GAM predicts that RbCdP in P63/mmc has a formation energy of -0.14 eV atom⁻¹.